Relaxed structures from a DFT study of these cases:
- a 2-atom Ti cluster on bare GaN(10-10)
- a single Ti adatom on bare GaN(10-10)
- a 3-atom Ti cluster on bare GaN(10-10)
- a 4-atom Ti cluster on bare GaN(10-10)
- a 5-atom Ti cluster on bare GaN(10-10)
- a 6-atom Ti cluster on bare GaN(10-10)

They can include metastable forms and reference structures, such as a clean host or a free molecule. Learned potentials proposed many of the starting structures, and made any amorphous part.

A slab (Ga48N48Ti, net moment 2 μB), relaxed in r2SCAN+rVV10 with the first 48 atoms held:
97
Lattice="10.8451 0 0 -4.9375 9.0948 0 0 0 27.6" pbc="T T F"
N 8.517 0.959 2
N 0.464 2.475 2
N 3.256 3.991 2
N 6.048 5.507 2
N -2.005 7.022 2
N 0.787 8.538 2
Ga 1.319 0.9 2.248
Ga 4.111 2.416 2.248
Ga 6.903 3.932 2.248
Ga -1.15 5.448 2.248
Ga 1.642 6.964 2.248
Ga 4.434 8.479 2.248
Ga 6.825 0.746 2.797
Ga -1.228 2.262 2.797
Ga 1.564 3.778 2.797
Ga 4.356 5.293 2.797
Ga -3.697 6.809 2.797
Ga -0.904 8.325 2.797
N 3.105 0.939 2.882
N 5.898 2.455 2.882
N -2.156 3.97 2.882
N 0.637 5.486 2.882
N 3.429 7.002 2.882
N -4.624 8.518 2.882
N 7.118 0.207 4.729
N -0.935 1.723 4.729
N 1.857 3.238 4.729
N 4.649 4.754 4.729
N -3.404 6.27 4.729
N -0.612 7.786 4.729
Ga -0.011 0.02 4.779
Ga 2.781 1.536 4.779
Ga 5.573 3.052 4.779
Ga -2.48 4.567 4.779
Ga 0.312 6.083 4.779
Ga 3.105 7.599 4.779
N 1.699 0.199 5.649
Ga 8.215 1.514 5.622
N 4.491 1.715 5.649
Ga 0.162 3.03 5.622
N 7.284 3.231 5.649
Ga 2.955 4.546 5.622
N -0.77 4.747 5.649
Ga 5.747 6.062 5.622
N 2.023 6.263 5.649
Ga -2.306 7.578 5.622
N 4.815 7.778 5.649
Ga 0.486 9.093 5.622
Ga 1.412 0.771 7.479
N 8.507 0.951 7.476
Ga 4.181 2.264 7.524
N 0.471 2.478 7.477
Ga 6.963 3.795 7.503
N 3.267 3.996 7.494
Ga -1.066 5.322 7.504
N 6.044 5.509 7.467
Ga 1.73 6.828 7.527
N -2.001 7.027 7.466
Ga 4.494 8.33 7.479
N 0.77 8.532 7.501
Ga 9.579 2.324 8.302
N -4.627 8.53 8.329
Ga 6.798 0.768 8.361
N 3.068 0.949 8.442
N 5.877 2.475 8.414
Ga 1.555 3.815 8.356
N -2.175 4.006 8.366
Ga 4.37 5.329 8.392
N 0.632 5.518 8.413
Ga -3.689 6.808 8.381
N 3.441 7.042 8.447
Ga -0.949 8.323 8.416
Ga 10.805 0.051 10.078
N 9.887 1.731 10.176
N -3.377 6.243 10.174
N 7.144 0.164 10.275
Ga 5.565 3.019 10.346
N 1.876 3.204 10.258
Ga -2.469 4.546 10.288
N 4.675 4.755 10.277
Ga 0.348 6.07 10.347
N -0.644 7.751 10.3
Ga 2.781 1.478 10.352
Ga 3.179 7.568 10.375
Ga 5.338 0.108 10.9
Ga 8.119 1.673 10.866
Ga 0.083 3.167 10.874
Ga 2.893 4.681 10.893
N 4.474 1.688 11.144
N 7.274 3.245 11.115
N -0.768 4.747 11.106
N 1.52 0.294 11.23
Ga 5.826 6.04 11.187
N 2.058 6.272 11.154
N 4.932 7.862 11.219
Ga -2.282 7.402 11.372
Ti -4.391 8.343 12.436

A slab (Ga48N48Ti, net moment 2 μB), relaxed in r2SCAN+rVV10 with the first 48 atoms held:
97
Lattice="10.8451 0 0 -4.9375 9.0948 0 0 0 27.6" pbc="T T F"
N 8.517 0.959 2
N 0.464 2.475 2
N 3.256 3.991 2
N 6.048 5.507 2
N -2.005 7.022 2
N 0.787 8.538 2
Ga 1.319 0.9 2.248
Ga 4.111 2.416 2.248
Ga 6.903 3.932 2.248
Ga -1.15 5.448 2.248
Ga 1.642 6.964 2.248
Ga 4.434 8.479 2.248
Ga 6.825 0.746 2.797
Ga -1.228 2.262 2.797
Ga 1.564 3.778 2.797
Ga 4.356 5.293 2.797
Ga -3.697 6.809 2.797
Ga -0.904 8.325 2.797
N 3.105 0.939 2.882
N 5.898 2.455 2.882
N -2.156 3.97 2.882
N 0.637 5.486 2.882
N 3.429 7.002 2.882
N -4.624 8.518 2.882
N 7.118 0.207 4.729
N -0.935 1.723 4.729
N 1.857 3.238 4.729
N 4.649 4.754 4.729
N -3.404 6.27 4.729
N -0.612 7.786 4.729
Ga -0.011 0.02 4.779
Ga 2.781 1.536 4.779
Ga 5.573 3.052 4.779
Ga -2.48 4.567 4.779
Ga 0.312 6.083 4.779
Ga 3.105 7.599 4.779
N 1.699 0.199 5.649
Ga 8.215 1.514 5.622
N 4.491 1.715 5.649
Ga 0.162 3.03 5.622
N 7.284 3.231 5.649
Ga 2.955 4.546 5.622
N -0.77 4.747 5.649
Ga 5.747 6.062 5.622
N 2.023 6.263 5.649
Ga -2.306 7.578 5.622
N 4.815 7.778 5.649
Ga 0.486 9.093 5.622
Ga 1.379 0.751 7.479
N 8.499 0.953 7.501
Ga 4.204 2.287 7.479
N 0.454 2.467 7.476
Ga 6.974 3.78 7.524
N 3.263 3.993 7.477
Ga -1.09 5.311 7.503
N 6.059 5.512 7.493
Ga 1.726 6.838 7.503
N -2.009 7.026 7.468
Ga 4.521 8.344 7.526
N 0.791 8.543 7.467
N 3.102 0.951 8.329
Ga 1.526 3.84 8.301
Ga 6.78 0.744 8.417
Ga 9.59 2.284 8.361
N 5.861 2.465 8.441
N 8.67 3.991 8.413
Ga 4.347 5.331 8.356
N 0.617 5.522 8.365
Ga -3.683 6.845 8.391
N 3.424 7.034 8.412
Ga -0.896 8.325 8.383
N -4.612 8.558 8.447
Ga 2.751 1.57 10.078
N 1.833 3.249 10.176
N -0.585 7.758 10.176
N 7.087 0.171 10.3
N -0.909 1.68 10.275
Ga 8.357 4.533 10.345
N 4.667 4.721 10.257
Ga 0.323 6.061 10.288
N -3.378 6.27 10.275
Ga 3.142 7.586 10.345
Ga 5.572 2.994 10.352
Ga -4.873 9.084 10.374
Ga 8.13 1.623 10.899
Ga 0.065 3.19 10.867
Ga 2.875 4.683 10.876
Ga 5.684 6.197 10.892
N 7.266 3.203 11.143
N -0.781 4.762 11.115
N 2.024 6.264 11.105
N 1.817 0.283 11.219
N 4.307 1.819 11.232
Ga -2.229 7.552 11.185
N 4.851 7.788 11.154
Ga 0.518 8.909 11.381
Ti 3.343 0.763 12.432

A slab (Ga48N48Ti, net moment 2 μB), relaxed in PBEsol with the first 48 atoms held:
97
Lattice="10.8451 0 0 -4.9375 9.0948 0 0 0 27.6" pbc="T T F"
N 8.517 0.959 2
N 0.464 2.475 2
N 3.256 3.991 2
N 6.048 5.507 2
N -2.005 7.022 2
N 0.787 8.538 2
Ga 1.319 0.9 2.248
Ga 4.111 2.416 2.248
Ga 6.903 3.932 2.248
Ga -1.15 5.448 2.248
Ga 1.642 6.964 2.248
Ga 4.434 8.479 2.248
Ga 6.825 0.746 2.797
Ga -1.228 2.262 2.797
Ga 1.564 3.778 2.797
Ga 4.356 5.293 2.797
Ga -3.697 6.809 2.797
Ga -0.904 8.325 2.797
N 3.105 0.939 2.882
N 5.898 2.455 2.882
N -2.156 3.97 2.882
N 0.637 5.486 2.882
N 3.429 7.002 2.882
N -4.624 8.518 2.882
N 7.118 0.207 4.729
N -0.935 1.723 4.729
N 1.857 3.238 4.729
N 4.649 4.754 4.729
N -3.404 6.27 4.729
N -0.612 7.786 4.729
Ga -0.011 0.02 4.779
Ga 2.781 1.536 4.779
Ga 5.573 3.052 4.779
Ga -2.48 4.567 4.779
Ga 0.312 6.083 4.779
Ga 3.105 7.599 4.779
N 1.699 0.199 5.649
Ga 8.215 1.514 5.622
N 4.491 1.715 5.649
Ga 0.162 3.03 5.622
N 7.284 3.231 5.649
Ga 2.955 4.546 5.622
N -0.77 4.747 5.649
Ga 5.747 6.062 5.622
N 2.023 6.263 5.649
Ga -2.306 7.578 5.622
N 4.815 7.778 5.649
Ga 0.486 9.093 5.622
Ga 1.378 0.751 7.483
N 8.5 0.954 7.506
Ga 4.205 2.287 7.483
N 0.454 2.466 7.479
Ga 6.973 3.78 7.529
N 3.265 3.994 7.48
Ga -1.09 5.31 7.507
N 6.058 5.512 7.499
Ga 1.727 6.838 7.507
N -2.011 7.025 7.47
Ga 4.522 8.343 7.531
N 0.792 8.544 7.469
N 3.103 0.947 8.336
Ga 1.527 3.84 8.307
Ga 6.782 0.743 8.427
Ga 9.592 2.285 8.372
N 8.669 3.993 8.425
Ga 4.346 5.33 8.37
N 0.617 5.522 8.372
Ga -3.681 6.843 8.404
N 3.422 7.035 8.424
Ga -0.895 8.32 8.387
N 5.86 2.465 8.451
N -4.611 8.557 8.456
Ga 2.751 1.575 10.082
N 1.834 3.251 10.181
N -0.583 7.748 10.178
N 7.081 0.169 10.315
N -0.909 1.677 10.288
N 4.669 4.718 10.274
Ga 0.329 6.053 10.295
N -3.371 6.276 10.294
Ga 5.575 2.992 10.362
Ga 8.359 4.534 10.359
Ga 3.139 7.583 10.36
Ga -4.878 9.081 10.379
Ga 8.127 1.626 10.907
Ga 0.069 3.187 10.891
Ga 2.876 4.679 10.907
Ga 5.685 6.201 10.901
N -0.78 4.763 11.141
N 2.022 6.264 11.133
N 1.812 0.295 11.242
N 7.264 3.207 11.166
Ga -2.209 7.549 11.217
N 4.849 7.791 11.177
N 4.306 1.812 11.252
Ga 0.498 8.908 11.386
Ti 3.303 0.769 12.417

A slab (Ga48N48Ti, net moment 2 μB), relaxed in rev-vdW-DF2 with the first 48 atoms held:
97
Lattice="10.8451 0 0 -4.9375 9.0948 0 0 0 27.6" pbc="T T F"
N 8.517 0.959 2
N 0.464 2.475 2
N 3.256 3.991 2
N 6.048 5.507 2
N -2.005 7.022 2
N 0.787 8.538 2
Ga 1.319 0.9 2.248
Ga 4.111 2.416 2.248
Ga 6.903 3.932 2.248
Ga -1.15 5.448 2.248
Ga 1.642 6.964 2.248
Ga 4.434 8.479 2.248
Ga 6.825 0.746 2.797
Ga -1.228 2.262 2.797
Ga 1.564 3.778 2.797
Ga 4.356 5.293 2.797
Ga -3.697 6.809 2.797
Ga -0.904 8.325 2.797
N 3.105 0.939 2.882
N 5.898 2.455 2.882
N -2.156 3.97 2.882
N 0.637 5.486 2.882
N 3.429 7.002 2.882
N -4.624 8.518 2.882
N 7.118 0.207 4.729
N -0.935 1.723 4.729
N 1.857 3.238 4.729
N 4.649 4.754 4.729
N -3.404 6.27 4.729
N -0.612 7.786 4.729
Ga -0.011 0.02 4.779
Ga 2.781 1.536 4.779
Ga 5.573 3.052 4.779
Ga -2.48 4.567 4.779
Ga 0.312 6.083 4.779
Ga 3.105 7.599 4.779
N 1.699 0.199 5.649
Ga 8.215 1.514 5.622
N 4.491 1.715 5.649
Ga 0.162 3.03 5.622
N 7.284 3.231 5.649
Ga 2.955 4.546 5.622
N -0.77 4.747 5.649
Ga 5.747 6.062 5.622
N 2.023 6.263 5.649
Ga -2.306 7.578 5.622
N 4.815 7.778 5.649
Ga 0.486 9.093 5.622
Ga 1.38 0.747 7.5
N 8.499 0.955 7.52
Ga 4.207 2.284 7.5
N 0.454 2.467 7.492
Ga 6.975 3.778 7.547
N 3.264 3.994 7.494
Ga -1.089 5.307 7.524
N 6.058 5.513 7.513
Ga 1.728 6.835 7.525
N -2.01 7.027 7.486
Ga 4.522 8.341 7.549
N 0.79 8.545 7.486
Ga 1.529 3.837 8.342
N 3.104 0.947 8.372
Ga 9.594 2.281 8.405
Ga 4.348 5.325 8.402
N 0.616 5.524 8.408
Ga -3.68 6.84 8.436
Ga -0.893 8.314 8.428
Ga 6.784 0.74 8.461
N 5.86 2.466 8.489
N 8.669 3.993 8.461
N 3.422 7.035 8.46
N -4.612 8.559 8.494
Ga 2.756 1.568 10.128
N 1.834 3.25 10.224
N -0.585 7.758 10.239
N -0.909 1.68 10.332
N 4.668 4.721 10.317
Ga 0.329 6.054 10.344
N -3.373 6.275 10.338
N 7.08 0.171 10.361
Ga 5.575 2.991 10.415
Ga 8.359 4.53 10.409
Ga 3.142 7.582 10.41
Ga -4.877 9.08 10.433
Ga 8.131 1.618 10.993
Ga 0.076 3.179 10.977
Ga 2.879 4.67 10.992
Ga 5.69 6.193 10.988
N 7.261 3.209 11.243
N -0.781 4.767 11.211
N 2.02 6.267 11.204
N 1.805 0.308 11.319
N 4.296 1.827 11.331
Ga -2.208 7.528 11.31
N 4.848 7.794 11.254
Ga 0.515 8.895 11.481
Ti 3.29 0.785 12.502

A slab (Ga48N48Ti2, net moment 2 μB), relaxed in r2SCAN+rVV10 with the first 48 atoms held:
98
Lattice="10.8451 0 0 -4.9375 9.0948 0 0 0 27.6" pbc="T T F"
N 8.517 0.959 2
N 0.464 2.475 2
N 3.256 3.991 2
N 6.048 5.507 2
N -2.005 7.022 2
N 0.787 8.538 2
Ga 1.319 0.9 2.248
Ga 4.111 2.416 2.248
Ga 6.903 3.932 2.248
Ga -1.15 5.448 2.248
Ga 1.642 6.964 2.248
Ga 4.434 8.479 2.248
Ga 6.825 0.746 2.797
Ga -1.228 2.262 2.797
Ga 1.564 3.778 2.797
Ga 4.356 5.293 2.797
Ga -3.697 6.809 2.797
Ga -0.904 8.325 2.797
N 3.105 0.939 2.882
N 5.898 2.455 2.882
N -2.156 3.97 2.882
N 0.637 5.486 2.882
N 3.429 7.002 2.882
N -4.624 8.518 2.882
N 7.118 0.207 4.729
N -0.935 1.723 4.729
N 1.857 3.238 4.729
N 4.649 4.754 4.729
N -3.404 6.27 4.729
N -0.612 7.786 4.729
Ga -0.011 0.02 4.779
Ga 2.781 1.536 4.779
Ga 5.573 3.052 4.779
Ga -2.48 4.567 4.779
Ga 0.312 6.083 4.779
Ga 3.105 7.599 4.779
N 1.699 0.199 5.649
Ga 8.215 1.514 5.622
N 4.491 1.715 5.649
Ga 0.162 3.03 5.622
N 7.284 3.231 5.649
Ga 2.955 4.546 5.622
N -0.77 4.747 5.649
Ga 5.747 6.062 5.622
N 2.023 6.263 5.649
Ga -2.306 7.578 5.622
N 4.815 7.778 5.649
Ga 0.486 9.093 5.622
Ga 1.385 0.766 7.537
N 8.543 0.954 7.462
Ga 4.143 2.277 7.469
N 0.452 2.486 7.505
Ga 7.006 3.832 7.467
N 3.247 4 7.482
Ga -1.072 5.303 7.541
N 6.042 5.518 7.48
Ga 1.7 6.808 7.484
N -2.011 7.026 7.497
Ga 4.537 8.345 7.485
N 0.783 8.523 7.468
N 5.906 2.441 8.224
Ga 6.838 0.762 8.303
N 3.42 7.017 8.347
N 3.098 0.976 8.444
Ga 9.579 2.278 8.415
Ga 1.559 3.816 8.401
N 8.659 3.996 8.445
Ga 4.349 5.302 8.42
Ga 7.113 6.835 8.396
Ga -0.916 8.358 8.364
N 0.635 5.533 8.458
N 6.186 8.547 8.457
Ga 5.647 2.977 9.996
Ga 3.072 7.658 10.101
N 7.109 0.255 10.171
N 4.694 4.664 10.201
N 9.845 1.7 10.306
N 1.836 3.245 10.272
N -3.379 6.282 10.252
N -0.567 7.8 10.295
Ga 10.806 0.004 10.38
Ga 2.778 1.548 10.376
Ga 8.353 4.541 10.381
Ga 0.361 6.066 10.382
Ga 5.372 0.201 10.902
Ga 0.051 3.156 10.899
Ga -2.374 7.739 10.887
N 1.682 0.21 11.16
N 4.541 1.838 11.168
N 7.133 3.274 11.191
N -0.767 4.763 11.161
N 2.116 6.359 11.223
N 4.705 7.737 11.186
Ga 8.107 1.586 11.314
Ga 2.935 4.47 11.302
Ga 5.837 6.047 11.265
Ti 5.219 3.811 12.324
Ti 3.63 6.69 12.428

A slab (Ga48N48Ti2), relaxed in r2SCAN+rVV10 with the first 48 atoms held:
98
Lattice="10.8451 0 0 -4.9375 9.0948 0 0 0 27.6" pbc="T T F"
N 8.517 0.959 2
N 0.464 2.475 2
N 3.256 3.991 2
N 6.048 5.507 2
N -2.005 7.022 2
N 0.787 8.538 2
Ga 1.319 0.9 2.248
Ga 4.111 2.416 2.248
Ga 6.903 3.932 2.248
Ga -1.15 5.448 2.248
Ga 1.642 6.964 2.248
Ga 4.434 8.479 2.248
Ga 6.825 0.746 2.797
Ga -1.228 2.262 2.797
Ga 1.564 3.778 2.797
Ga 4.356 5.293 2.797
Ga -3.697 6.809 2.797
Ga -0.904 8.325 2.797
N 3.105 0.939 2.882
N 5.898 2.455 2.882
N -2.156 3.97 2.882
N 0.637 5.486 2.882
N 3.429 7.002 2.882
N -4.624 8.518 2.882
N 7.118 0.207 4.729
N -0.935 1.723 4.729
N 1.857 3.238 4.729
N 4.649 4.754 4.729
N -3.404 6.27 4.729
N -0.612 7.786 4.729
Ga -0.011 0.02 4.779
Ga 2.781 1.536 4.779
Ga 5.573 3.052 4.779
Ga -2.48 4.567 4.779
Ga 0.312 6.083 4.779
Ga 3.105 7.599 4.779
N 1.699 0.199 5.649
Ga 8.215 1.514 5.622
N 4.491 1.715 5.649
Ga 0.162 3.03 5.622
N 7.284 3.231 5.649
Ga 2.955 4.546 5.622
N -0.77 4.747 5.649
Ga 5.747 6.062 5.622
N 2.023 6.263 5.649
Ga -2.306 7.578 5.622
N 4.815 7.778 5.649
Ga 0.486 9.093 5.622
Ga 1.372 0.743 7.5
N 8.518 0.966 7.495
Ga 4.161 2.325 7.47
N 0.481 2.474 7.493
Ga 7.006 3.802 7.501
N 3.236 4.03 7.51
Ga -1.066 5.319 7.478
N 6.038 5.492 7.494
Ga 1.712 6.835 7.458
N -2.011 7.024 7.494
Ga 4.496 8.338 7.478
N 0.783 8.547 7.474
Ga 6.786 0.786 8.356
N 3.093 0.975 8.353
Ga -1.178 2.242 8.437
N 5.874 2.486 8.356
Ga 1.534 3.824 8.446
N -2.105 3.962 8.384
N 0.619 5.562 8.386
Ga 7.138 6.756 8.437
N 3.375 7.057 8.386
Ga -0.917 8.378 8.356
N 6.201 8.471 8.383
Ga 4.333 5.344 8.451
Ga 2.769 1.503 10.169
Ga 5.611 3.05 10.173
Ga -2.17 4.533 10.24
Ga 0.304 6.278 10.18
Ga 2.951 7.712 10.181
Ga 5.758 8.832 10.239
N 6.994 0.297 10.274
N 9.883 1.528 10.3
N 1.792 3.163 10.255
N 4.742 4.768 10.263
N -3.23 6.187 10.299
N -0.622 7.939 10.275
Ga 8.131 1.683 10.932
Ga -2.404 7.739 10.935
N 1.569 0.236 11.065
N 7.327 3.359 11.068
N -0.522 4.813 11.13
N 2.09 6.141 11.098
N 4.624 7.609 11.13
N 4.414 1.86 11.158
Ga 5.341 0.151 11.387
Ti 1.233 4.381 11.551
Ti 4.033 5.9 11.562
Ga 0.442 1.943 11.739
Ga 6.522 5.238 11.768
Ga 3.667 3.255 12.31

A slab (Ga48N48Ti2, net moment 2 μB), relaxed in PBEsol with the first 48 atoms held:
98
Lattice="10.8451 0 0 -4.9375 9.0948 0 0 0 27.6" pbc="T T F"
N 8.517 0.959 2
N 0.464 2.475 2
N 3.256 3.991 2
N 6.048 5.507 2
N -2.005 7.022 2
N 0.787 8.538 2
Ga 1.319 0.9 2.248
Ga 4.111 2.416 2.248
Ga 6.903 3.932 2.248
Ga -1.15 5.448 2.248
Ga 1.642 6.964 2.248
Ga 4.434 8.479 2.248
Ga 6.825 0.746 2.797
Ga -1.228 2.262 2.797
Ga 1.564 3.778 2.797
Ga 4.356 5.293 2.797
Ga -3.697 6.809 2.797
Ga -0.904 8.325 2.797
N 3.105 0.939 2.882
N 5.898 2.455 2.882
N -2.156 3.97 2.882
N 0.637 5.486 2.882
N 3.429 7.002 2.882
N -4.624 8.518 2.882
N 7.118 0.207 4.729
N -0.935 1.723 4.729
N 1.857 3.238 4.729
N 4.649 4.754 4.729
N -3.404 6.27 4.729
N -0.612 7.786 4.729
Ga -0.011 0.02 4.779
Ga 2.781 1.536 4.779
Ga 5.573 3.052 4.779
Ga -2.48 4.567 4.779
Ga 0.312 6.083 4.779
Ga 3.105 7.599 4.779
N 1.699 0.199 5.649
Ga 8.215 1.514 5.622
N 4.491 1.715 5.649
Ga 0.162 3.03 5.622
N 7.284 3.231 5.649
Ga 2.955 4.546 5.622
N -0.77 4.747 5.649
Ga 5.747 6.062 5.622
N 2.023 6.263 5.649
Ga -2.306 7.578 5.622
N 4.815 7.778 5.649
Ga 0.486 9.093 5.622
Ga 1.383 0.767 7.546
N 8.548 0.959 7.466
Ga 4.135 2.273 7.462
N 0.45 2.488 7.521
Ga 7.014 3.836 7.461
N 3.238 3.995 7.478
Ga -1.068 5.3 7.548
N 6.048 5.522 7.477
Ga 1.693 6.81 7.487
N -2.011 7.024 7.511
Ga 4.538 8.352 7.487
N 0.776 8.523 7.469
N 5.915 2.43 8.204
Ga 6.848 0.747 8.317
Ga 1.562 3.812 8.429
Ga 4.338 5.319 8.378
Ga 7.111 6.835 8.416
N 3.413 7.029 8.356
Ga -0.911 8.354 8.387
N 3.103 0.979 8.467
Ga 9.58 2.26 8.461
N 8.657 3.988 8.463
N 0.637 5.533 8.477
N 6.184 8.548 8.475
Ga 5.601 2.992 9.931
N 4.668 4.663 10.141
Ga 3.063 7.674 10.116
N 7.114 0.276 10.177
N 1.86 3.255 10.318
N -3.399 6.269 10.282
N -0.566 7.8 10.328
Ga 10.803 0.004 10.402
Ga 2.773 1.544 10.393
N 9.83 1.694 10.355
Ga 8.374 4.548 10.372
Ga 0.369 6.058 10.403
Ga 5.401 0.191 10.946
Ga 0.057 3.142 10.928
Ga -2.384 7.729 10.907
N 1.683 0.208 11.192
N 4.555 1.854 11.213
N 7.064 3.377 11.246
N -0.766 4.756 11.186
N 4.71 7.713 11.222
Ga 3.043 4.452 11.318
Ga 5.799 5.939 11.271
N 2.118 6.368 11.271
Ga 8.127 1.462 11.609
Ti 5.471 3.532 12.277
Ti 3.618 6.707 12.421

A slab (Ga48N48Ti2, net moment 2 μB), relaxed in rev-vdW-DF2 with the first 48 atoms held:
98
Lattice="10.8451 0 0 -4.9375 9.0948 0 0 0 27.6" pbc="T T F"
N 8.517 0.959 2
N 0.464 2.475 2
N 3.256 3.991 2
N 6.048 5.507 2
N -2.005 7.022 2
N 0.787 8.538 2
Ga 1.319 0.9 2.248
Ga 4.111 2.416 2.248
Ga 6.903 3.932 2.248
Ga -1.15 5.448 2.248
Ga 1.642 6.964 2.248
Ga 4.434 8.479 2.248
Ga 6.825 0.746 2.797
Ga -1.228 2.262 2.797
Ga 1.564 3.778 2.797
Ga 4.356 5.293 2.797
Ga -3.697 6.809 2.797
Ga -0.904 8.325 2.797
N 3.105 0.939 2.882
N 5.898 2.455 2.882
N -2.156 3.97 2.882
N 0.637 5.486 2.882
N 3.429 7.002 2.882
N -4.624 8.518 2.882
N 7.118 0.207 4.729
N -0.935 1.723 4.729
N 1.857 3.238 4.729
N 4.649 4.754 4.729
N -3.404 6.27 4.729
N -0.612 7.786 4.729
Ga -0.011 0.02 4.779
Ga 2.781 1.536 4.779
Ga 5.573 3.052 4.779
Ga -2.48 4.567 4.779
Ga 0.312 6.083 4.779
Ga 3.105 7.599 4.779
N 1.699 0.199 5.649
Ga 8.215 1.514 5.622
N 4.491 1.715 5.649
Ga 0.162 3.03 5.622
N 7.284 3.231 5.649
Ga 2.955 4.546 5.622
N -0.77 4.747 5.649
Ga 5.747 6.062 5.622
N 2.023 6.263 5.649
Ga -2.306 7.578 5.622
N 4.815 7.778 5.649
Ga 0.486 9.093 5.622
N 8.546 0.962 7.481
Ga 4.137 2.269 7.481
N 0.45 2.489 7.537
Ga 7.015 3.831 7.479
N 3.239 3.995 7.49
N 6.048 5.521 7.49
Ga 1.693 6.807 7.504
N -2.013 7.023 7.525
Ga 4.541 8.351 7.504
N 0.776 8.526 7.485
Ga 1.385 0.765 7.567
Ga -1.067 5.296 7.567
N 5.912 2.435 8.252
Ga 6.85 0.746 8.357
Ga 4.339 5.315 8.408
N 3.413 7.029 8.383
Ga -0.911 8.348 8.419
N 3.104 0.978 8.506
Ga 9.584 2.255 8.498
Ga 1.567 3.806 8.464
N 8.657 3.987 8.499
N 0.638 5.531 8.514
Ga 7.113 6.827 8.452
N 6.186 8.546 8.512
Ga 5.6 3.011 9.988
N 7.125 0.271 10.226
N 4.661 4.684 10.187
Ga 3.071 7.661 10.156
N 7.442 6.263 10.331
Ga 2.778 1.536 10.449
N 9.834 1.692 10.402
N 1.869 3.255 10.366
Ga -2.465 4.541 10.422
N -0.569 7.793 10.367
Ga 10.807 -0.001 10.454
Ga 0.372 6.051 10.456
Ga 5.415 0.168 11.017
Ga 0.069 3.131 11.012
Ga -2.381 7.713 10.995
N 1.685 0.204 11.271
N 4.565 1.841 11.291
N 7.072 3.365 11.31
N -0.764 4.753 11.263
N 2.114 6.378 11.343
N 4.708 7.715 11.292
Ga 3.06 4.432 11.411
Ga 5.806 5.915 11.365
Ga 8.147 1.44 11.713
Ti 5.509 3.454 12.39
Ti 3.604 6.734 12.503

A slab (Ga48N48Ti3, net moment 4 μB), relaxed in r2SCAN+rVV10 with the first 48 atoms held:
99
Lattice="10.8451 0 0 -4.9375 9.0948 0 0 0 27.6" pbc="T T F"
N 8.517 0.959 2
N 0.464 2.475 2
N 3.256 3.991 2
N 6.048 5.507 2
N -2.005 7.022 2
N 0.787 8.538 2
Ga 1.319 0.9 2.248
Ga 4.111 2.416 2.248
Ga 6.903 3.932 2.248
Ga -1.15 5.448 2.248
Ga 1.642 6.964 2.248
Ga 4.434 8.479 2.248
Ga 6.825 0.746 2.797
Ga -1.228 2.262 2.797
Ga 1.564 3.778 2.797
Ga 4.356 5.293 2.797
Ga -3.697 6.809 2.797
Ga -0.904 8.325 2.797
N 3.105 0.939 2.882
N 5.898 2.455 2.882
N -2.156 3.97 2.882
N 0.637 5.486 2.882
N 3.429 7.002 2.882
N -4.624 8.518 2.882
N 7.118 0.207 4.729
N -0.935 1.723 4.729
N 1.857 3.238 4.729
N 4.649 4.754 4.729
N -3.404 6.27 4.729
N -0.612 7.786 4.729
Ga -0.011 0.02 4.779
Ga 2.781 1.536 4.779
Ga 5.573 3.052 4.779
Ga -2.48 4.567 4.779
Ga 0.312 6.083 4.779
Ga 3.105 7.599 4.779
N 1.699 0.199 5.649
Ga 8.215 1.514 5.622
N 4.491 1.715 5.649
Ga 0.162 3.03 5.622
N 7.284 3.231 5.649
Ga 2.955 4.546 5.622
N -0.77 4.747 5.649
Ga 5.747 6.062 5.622
N 2.023 6.263 5.649
Ga -2.306 7.578 5.622
N 4.815 7.778 5.649
Ga 0.486 9.093 5.622
Ga 6.992 3.821 7.445
Ga 1.391 0.786 7.532
N 8.539 0.967 7.457
Ga 4.147 2.283 7.482
N 0.461 2.497 7.498
N 3.224 3.993 7.491
Ga -1.051 5.314 7.511
N 6.04 5.511 7.462
Ga 1.688 6.793 7.503
N -1.999 7.029 7.491
Ga 4.516 8.359 7.479
N 0.788 8.524 7.48
Ga 6.859 0.757 8.33
N 5.922 2.442 8.263
Ga 7.093 6.872 8.331
N 8.675 3.985 8.373
Ga 4.341 5.296 8.394
N 3.412 7.015 8.351
Ga -0.909 8.358 8.379
N 6.182 8.557 8.411
N 3.107 0.98 8.462
Ga -1.224 2.253 8.457
Ga 1.539 3.786 8.485
N 0.612 5.516 8.511
Ga 5.666 2.998 10.028
Ga -2.533 4.669 10.112
Ga 3.046 7.625 10.114
N 7.124 0.253 10.21
N 9.892 1.66 10.248
N 4.698 4.666 10.164
N -3.444 6.352 10.174
N -0.557 7.786 10.314
Ga 5.886 9.076 10.334
Ga 2.78 1.565 10.395
N 1.806 3.25 10.353
Ga 0.328 6.007 10.439
Ga 5.383 0.194 10.918
Ga -2.369 7.725 10.893
N 1.693 0.199 11.152
N 4.58 1.855 11.21
N 7.18 3.502 11.238
Ga 5.803 6.011 11.219
N 4.689 7.72 11.193
Ga 3.002 4.431 11.319
N -0.994 4.851 11.279
N 2.09 6.33 11.263
Ga 8.321 1.329 11.48
Ga 0.163 2.853 11.458
Ti 5.396 3.723 12.405
Ti 3.617 6.669 12.447
Ti 8.79 3.713 12.456
